Compound & Symmetry & Functional & Remark & Excess enthalpy over a mechanical mixture of Fm-3m MgO and Fm-3m MgS [meV per atom] \\
\hline
Mg₂SO & #123 & DFT-PBE & doubtful: it includes the strain energy of another functional's geometry & 355.0 \\